Simulation summary

| formula | case | functional | tungsten–carbon bond length [Å] |
|---|---|---|---|
| bare WC(0001), ending in W | surface W atom (bonded to 3 C; level with the surface's top heavy atom; one of 12 alike) | r2SCAN+rVV10 | 2.16 |